First-principles data

- Au2SbSn (Pm): LDA D(E) averaged from about 0.2 eV below to about 0.2 eV above E_F 0.416 states/eV per atom, mean carrier speed at the Fermi energy 10.20 10⁵ m/s
- HfIr2In (Fm-3m): r²SCAN crystallographic density D_x 16.55 g cm⁻³, average nearest-neighbor distance 2.806 Å, length of lattice vector a 6.480 Å, average Hf-site bond length (8 nearest neighbors) 2.806 Å
- RbHS (P2_1/m): r2SCAN+D4 total (electronic + ionic) dielectric constant 5.7
- Au2HgGeTe4 (I-42m): OFR2 calculated band gap E_g 0.00 eV
- NiPbO3 (R-3): GGA-PBEsol average volume per atom 14.6 Å^3/atom
- CsRb3Au2Bi2 (Pm): MACE-MPA-0+D3(BJ) (machine-learned potential) Voigt–Reuss–Hill shear modulus 6.20 GPa, Young's modulus E in the Hill approximation 16.63 GPa, highest zone-center phonon frequency of the computed cell 151.7 cm⁻¹, ν_VRH 0.341, aggregate compressional wave velocity V_P 2.007 km/s, transverse acoustic velocity v_T in polycrystalline form 0.987 km/s
- ZrTiAg (I4mm): r²SCAN average volume per atom 19.1 Å^3/atom
- SrCaMo2O8 (I-4): PET-OMAD-S (machine-learned potential) average volume per atom 13.6 Å^3/atom